Simulation summary

Task: estimate the Boltzmann equation in the hybrid HSE06 result for Ga2MgN4Si [I-42m, tetragonal] (temperature: 300).
Answer: average lattice thermal conductivity at 300 K (HSE06) 87.5 W/(m K), phonon thermal conductivity κph in the direction where it is lowest, from the Boltzmann equation with HSE06 at 300 K 82.01 W/(m K), anisotropy factor κ_lat(max)/κ_lat(min) at T = 300 K from the BTE with the HSE06 hybrid functional 1.10, average phonon linewidth-to-frequency ratio at 300 K from the Boltzmann transport equation with HSE06 0.37 % and relative coherence contribution to the lattice thermal conductivity at 300 K (BTE, HSE06) 0.17 %

Task: estimate the r²SCAN result for low-temperature phase BiMn.
Answer: bulk modulus 49 GPa

Task: estimate the r²SCAN result for a Be2S5Zn3(1 0 0) slab [I-4m2, tetragonal].
Answer: surface energy per unit area 0.55 J m-2

Task: estimate the HSE06 result for Ga4O8Sn [C2/m, monoclinic].
Answer: enthalpy of formation -1.89 eV per atom

Q: What does r²SCAN give for Mg3P2Pd [P-4m2, tetragonal]?
A: The magnetic moment is 0.00 μ_B/atom.

Task: estimate the r²SCAN+rVV10 result for BiKMg [P4/nmm, tetragonal].
Answer: enthalpy of formation -0.62 eV per atom

Q: What does r²SCAN+rVV10 give for Bi2Mg2Na [C2/m, monoclinic]?
A: The enthalpy of formation is -0.36 eV per atom.

Task: estimate the r²SCAN+U with the gap of HSE06, with independent particles result for Mo2O11V2 [P-1, triclinic].
Answer: k_film(248 nm) 1.46 and real part of the film's complex refractive index at 248 nm 2.87

Task: estimate the HSE06 result for calcite-type BGaO3 [R-3c, rhombohedral].
Answer: theoretical minimum direct energy gap 6.25 eV, theoretical energy gap including spin-orbit interaction 6.24 eV, mass per unit volume 4.98 g/cm^3 and signed distance to the hull of all other phases (positive above) -8 meV/atom

Task: estimate the r²SCAN result for CaNi2O4 [Pnma, orthorhombic].
Answer: mass per unit volume 5.41 g/cm^3, signed distance to the hull of all other phases (positive above) -9 meV/atom, cohesive energy (E_coh) 4.98 eV per atom and electronic density of states at the Fermi level N(EF) 0.28 per eV per atom

Q: What does r²SCAN+rVV10, for the best-conducting or the mean polarisation give for Tm5S7 [C2/m]?
A: The Epl of the lowest plasmon mode (best-conducting or average polarization) is 1.34 eV.

Q: What does a calculation of effective masses (r²SCAN on HSE06's structure, without spin-orbit coupling) give for I2Sr [P42/mnm, tetragonal]?
A: The energy separation between the CBM and the opposite-spin conduction band edge is 0.00 eV, the splitting between the lowest and next conduction bands at the conduction band minimum is 0.24 eV, the smallest energy separation to the next band among states near the valence band maximum is 0.22 eV, the effective hole mass mh* along the direction of smallest mass is 1.58 mₑ, the hole effective mass in the heaviest direction is 2.04 mₑ and the splitting between the spin-up and spin-down valence band maxima is 0.00 eV.

Task: estimate the r²SCAN result for CaSb2Zn [I4/mmm, tetragonal].
Answer: mass per unit volume 5.60 g/cm^3, signed distance to the hull of all other phases (positive above) 33 meV/atom, cohesive energy (E_coh) 2.77 eV per atom and electronic density of states at the Fermi level N(EF) 0.14 per eV per atom

Task: estimate the r²SCAN+rVV10 result for Ag2CdGeTe3Se [Cm].
Answer: mass per unit volume 5.95 g/cm^3, signed distance to the hull of all other phases (positive above) 27 meV/atom and cohesive energy (E_coh) 2.95 eV per atom

Task: estimate the r²SCAN+D4 result for Bi2HfNb [P4mm, tetragonal].
Answer: shear modulus G 21 GPa and Young's modulus of elasticity 54 GPa

Q: What does r²SCAN+rVV10 give for Hg3S2Se [P42/mnm, tetragonal]?
A: The average volume per atom is 28.0 Å^3/atom.